First-principles data

Ag (Fm-3m), in tension along [111], other stresses relaxed / RPBE (remark: not checked against measurements; in r2SCAN an instability sets in before the peak) / engineering tensile strain at the peak stress 20 %